DFT results

Formula	System	Method	Remark	Excess stress per surface in the direction of the 5.19 Å cell edge (positive values tensile) [N/m]	Half the slab's total excess 2D stress perpendicular to the 5.19 Å lattice vector (tensile positive) [N/m]	Absolute excess shear stress per surface along the 5.19 Å lattice vector [N/m]
substrate-free ZrO2 film with a thickness of 8 cation layers, cut parallel to the (011) plane of the polar Pca21 crystal	polarization axis c, -1.5% applied biaxial strain, adsorbate-free	r²SCAN+rVV10	not checked against measurements; includes the effect of the field from its faces' net charge; it may have no barrier to the lower form; only metastable	-1.08	2.99	1.47